DFT results

Calculations on a C atom (in C8H10O2Ru; bonded to O and Ru, and to Rh of the surface; one of 2 alike) of the adsorbed product of the step Ru(dmbd)(CO)3 → Ru(dmbd)(CO)2* + CO* (dmbd = 2,3-dimethylbutadiene) on bare Rh(111) (coverage 1.01 per nm²) with r²SCAN ΔSCF on r²SCAN+rVV10 geometries (remark: its lab check passed, but had no case like this; the product may have lower forms) yield a core-level C 1s binding energy (from the Fermi level, calibrated to one measured line) of 285.53 eV.
With r²SCAN-D4//ωB97X-D3(BJ), we obtain for gaseous SnH(SiH3) (name: hydrido(silyl)tin) (remark: not checked against measurements) a vertical ionization energy of 8.32 eV, an adiabatic ionization energy (the cation is rearranged) of 7.38 eV, a vertical electron affinity of 1.63 eV, an adiabatic electron affinity of 1.75 eV and an anion vertical detachment energy of 1.79 eV.
With HSE06-D3(BJ)//r²SCAN+rVV10 with a CCSD(T) cluster correction, we obtain for the etch step (*Si)SiBr3 → *SiBr + SiBr2(g) (SiBr2 leaving; once the site has reacted with 2 HBr) on (2×1) Si(100) with one hydrogen atom chemisorbed on each atom of the surface dimers (1.18 nm² cell) (remark: not checked against measurements; may include the relief of strain in an etched pit) a reaction energy (to the adsorbed products, before desorption) of 1.26 eV.
Calculations on the aqueous cleavage of the Si-O bond of Si(CH2Cl)(OH)2-OSiH3 (a cluster model of a low-k film or a silane's monolayer) by HF2⁻ (3 further explicit waters, etchant at 1 mol/L, associative path) with r²SCAN-D4/SMD//B3LYP-D4 (remark: this method missed its lab check) yield a Gibbs energy barrier at 25 °C (largest rise from the reactants or any minimum reached first) of 49.1 kJ/mol and a log10 of the Eyring rate per bond in s⁻¹ (25 °C, 1 mol/L of etchant) of 4.2.
With rev-vdW-DF2, we obtain for the reaction SiH2Cl2* → SiH2Cl* + Cl* on Cu(111) (remark: not checked against measurements) a reaction energy (each species adsorbed separately) of -0.44 eV.
Calculations on CHOH(a) → CH(a) + OH(a) on the ruthenium (10-15) surface with harmonic transition-state theory on rev-vdW-DF2 (remark: this method missed its lab check on barriers) yield a log10 of the forward rate constant in s⁻¹ (200 °C) of 7.7, a log10 of the forward rate constant in s⁻¹ (300 °C) of 8.5, a log10 of the forward rate constant in s⁻¹ (400 °C) of 9.1 and a log10 of the backward rate constant in s⁻¹ (300 °C, per site at unit coverages) of -4.8.
With r²SCAN+rVV10, we obtain for a free-standing Hf0.5Zr0.5O2 slab (parent phase: antipolar orthorhombic Pbca, orientation: (001), cation layers: 8) (indexed on a 10.0 × 5.2 × 5.1 Å cell, Hf and Zr in alternate planes, bare) (remark: the same calculation in HSE06 missed its lab check; the k-mesh can miss a band edge) an ionisation energy (from the bulk band edge, mean of both faces) of 7.33 eV.
With r2SCAN, we obtain for the 11 O atoms (those within 4 Å of the defect) at interstitial H (charge -1; as H on metal; nearest metals Zn at 1.6 Å, In at 1.9 Å, Zn at 2.4 Å, Zn at 2.7 Å and In at 2.8 Å) in amorphous indium-zinc oxide (1:1 In:Zn) (remark: not checked against measurements; a learned potential made the glass; usually not the lowest form at this charge; without the cell's charged background, about 0.2 eV higher per unit of positive charge) a mean initial-state O 1s binding-energy shift (relative to the same atoms without the defect) of -0.07 eV.
With HSE06-D3(BJ)//r²SCAN+rVV10, we obtain for the ligand transfer F* + BCl3 → Cl* + BFCl2, which hands Cl to a top Mg atom (originally bonded to 5 F) on (110) MgF2 (1.58 nm² cell) (remark: r2SCAN+rVV10 missed its lab check on barriers; no saddle was found; the ligand ends on another atom) an activation barrier (from the adsorbed state) of 0.56 eV.
Calculations on the complex formed by an As antisite on the Ga site and a H interstitial in zinc-blende GaAs (in its lowest form at each charge) with HSE06 yield a transition level above the valence band top at a hydrostatic volume change of -1.5% (+1/-1) of 1.096 eV, a transition level above the valence band top at a hydrostatic volume change of +1.5% (+1/-1) of 1.080 eV, a transition level above the valence band top at -2% biaxial strain in the (001) plane in the most favourable orientation (+1/-1) of 1.007 eV, a transition level above the valence band top at +2% biaxial strain in the (001) plane in the most favourable orientation (+1/-1) of 0.928 eV, a transition level above the valence band top at -1% strain under uniaxial stress along [110] in the most favourable orientation (+1/-1) of 1.040 eV and a transition level above the valence band top at +1% strain under uniaxial stress along [110] in the most favourable orientation (+1/-1) of 1.061 eV.
With HSE06, we obtain for an O vacancy near the interface of SiO2 on the polar faces of GaN (2.5 Å into the amorphous SiO2 from interface 1, the Ga face, (0001), of GaN against SiO2, at a site bonded to 2 Si) (remark: one site in one model; a metastable level; this method missed its lab check) a transition level above valence band of GaN (+1/0) of 0.82 eV, a transition level below conduction band of GaN (+1/0) of 2.39 eV, a transition level above valence band of amorphous SiO2 (+1/0) of 1.87 eV and a transition level below conduction band of amorphous SiO2 (+1/0) of 5.60 eV.
Calculations on an O atom (bonded to 1 In and 2 Ga; 2.85 Å from the defect) at an O vacancy (charge 0; the missing O was bonded to 1 In and 2 Ga; nearest metals Ga at 1.4 Å, Ga at 1.5 Å, In at 2.3 Å, In at 3.3 Å and In at 3.7 Å) in amorphous InGaZnO4 generated with a cooling rate of 270 K/ps with HSE06 on r²SCAN geometries (remark: such values missed their lab check; a learned potential made the glass; includes a lasting rearrangement of the glass) yield a quadrupole coupling C_Q of ¹⁷O of 5.00 MHz.
With HSE06, we obtain for O_S in freestanding 1L MoS2 (2H phase, biaxial strain ε = +2%) a most stable charge with Fermi level in mid gap of 0.00 e and an only stable charge of 0.00 e.
With r²SCAN+rVV10, we obtain for the reaction triazole → C2H2N3* + H* (by N-H scission; triazole = 1,2,4-triazole) on bare W(110) (1.13 nm² cell) a Bader charge of the reacting H atom at the transition state of 0.06 e.
Calculations on the gas-phase reaction GeH3(OSiMe3) → GeH3 + OSiMe3 with a collision-limit estimate on r²SCAN-D4//PBE0-D3(BJ) (remark: not checked against measurements) yield a log10 of an upper bound on the high-pressure rate constant in s⁻¹ (200 °C) of -26.6, a log10 of an upper bound on the high-pressure rate constant in s⁻¹ (300 °C) of -18.8 and a log10 of an upper bound on the high-pressure rate constant in s⁻¹ (400 °C) of -13.3.
Calculations on HfO2:Lu (Pca2₁, 6.25% cation-site substitution, 1.56% of O sites vacant for charge balance) (stress-free, one quasi-random Hf30Lu2O63 cell, uniform polarization reversal with oxygen crossing the cation planes, through Pbcm) with r²SCAN+rVV10 (remark: this method missed its lab check; real films switch at far lower fields) yield an intrinsic coercive field from the path's steepest slope (forward) of 18.9 MV/cm and an intrinsic coercive field from the path's steepest slope (backward) of 17.8 MV/cm.